Simulation summary

rev-vdW-DF2 predicts that Sn2Ge3Se5 (C2/m) (+1% biaxial strain in the (001) plane) has an energy relative to the unstrained cell of 1.661 meV/atom and a mean in-plane stress, positive in tension of 1.038 GPa.